Calculations on ThNF (R-3m) with r2SCAN+rVV10 yield a magnetic moment of 0.00 μB per atom. With PBE, we obtain for calcium diantimonide (CaSb₂) (P2₁/m, No. 11) a magnetic moment of 0.00 μB per atom.